Calculated properties

Q: What does DFT (PBEsol) give for interstitial C at the asymmetric 86° grain boundary (8 -9 1 5)/(4 -3 -1 -15) in hcp Ru (site ranked 3 of 84 from the most stable by a learned potential, 0.97 solute atoms per nm²) (remark: not checked against measurements)?
A: The energy of segregation from the most favorable bulk Ru site (negative for exothermic segregation) is -1.50 eV.